DFT results

DFT-PBEsol run on ordered Ge1.5Si1.5N4 (P-6, no. 174) finished: lowest zone-centre optic mode frequency (negative when imaginary) = 136.0 cm-1, average high-frequency dielectric constant = 4.723